[r²SCAN on HSE06 geometries] AlN (aluminum nitride), Sr-for-Al substitution (SrAl), charge 0, spin 1/2, about Cs symmetry, nucleus: Sr with 5 N at 2.28 to 2.95 Å, part of the defect, 2.28 Å from the atom with the most spin: quadrupole coupling eQVzz/h of ⁸⁷Sr = 63.9 MHz, net spin on the atom (in its Voronoi cell) = 0.054 electrons
[r²SCAN on HSE06 geometries] tetragonal strontium titanate in No. 140, Ru-for-Ti substitution (RuTi), charge 0, spin 1, about C1 symmetry, nucleus: Sr with 12 O at 2.65 to 2.87 Å, 3.39 Å from the atom with the most spin (remark: some of the distortion may be the host's own; the sign means little, as η is near 1): quadrupole coupling eQVzz/h of ⁸⁷Sr = 2.84 MHz